1. ZrMoSn2S8 [C2/m]: PET-OMAD-S (machine-learned potential) E_f -0.69 eV/atom
2. Cd2SeTe [P4/nmm], +1.5% [100] uniaxial strain: r2SCAN electronic density of states near the Fermi level (within about 0.2 eV) 0.230 states/eV per atom, strain energy per atom 1.016 meV atom⁻¹, applied uniaxial stress (σ > 0 for tension) 0.916 GPa